HSE06 run on PbAs2O6 (space group C2/c) finished: complexity factor of the electrons in HSE06 = 1.1, electron mass in HSE06, in the lightest direction = 0.47 mₑ, electron mass in HSE06, in the heaviest direction = 1.32 mₑ, least vertical distance from the electrons' band to the next, near its edge, in HSE06 = 0.24 eV, assured complexity factor of the electrons in HSE06 = 1.1, assured density-of-states mass of the electrons in HSE06 = 0.72 mₑ
HSE06 run on Ga2GeO5 (space group Pnnm, orthorhombic) finished: complexity factor of the electrons in HSE06 = 1, electron mass in HSE06, in the lightest direction = 0.31 mₑ, electron mass in HSE06, in the heaviest direction = 0.34 mₑ, least vertical distance from the electrons' band to the next, near its edge, in HSE06 = 2.75 eV, assured complexity factor of the electrons in HSE06 = 1, assured density-of-states mass of the electrons in HSE06 = 0.32 mₑ
HSE06 run on BaZnO2 (space group P3121) finished: complexity factor of the electrons in HSE06 = 1, electron mass in HSE06, in the lightest direction = 0.37 mₑ, electron mass in HSE06, in the heaviest direction = 0.41 mₑ, least vertical distance from the electrons' band to the next, near its edge, in HSE06 = 1.47 eV, assured complexity factor of the electrons in HSE06 = 1, assured density-of-states mass of the electrons in HSE06 = 0.39 mₑ